* bare β-Si3N4 (0001) surface, surface N atom (bonded to 2 Si, and to C of the adsorbate; 0.2 Å below the adsorbate-free surface's top heavy atom) beside reacted HCOOH (split into OH (on Si) and CHO (on N and Si)), coverage 0.67 × 10¹⁴ cm⁻²: HSE06 ΔSCF on r2SCAN+rVV10 geometries (remark: its lab check passed, but had no case like this; the surface is metastable, as it has a lower form; other products may be lower; less sure, as electrons probably drifted into a level that the hole pulls down) N 1s BE (vs. E_vac of the adsorbate-free surface, one-point calibration to experiment) 405.16 eV, N 1s binding energy shift relative to the substrate peak 2.50 eV